Task: estimate the PET-OMat-S (machine-learned potential) result for MnNi2Sb (P4_2/mmc, #131) (remark: not the ground state).
Answer: GH 30.22 GPa, E_VRH 83.69 GPa, maximum phonon frequency at Γ (simulation cell) 237.8 1/cm, ΔE vs. Fm-3m order 133.0 meV/atom, ν (Hill average) 0.385 and longitudinal wave speed cL in a polycrystal 4.357 km s⁻¹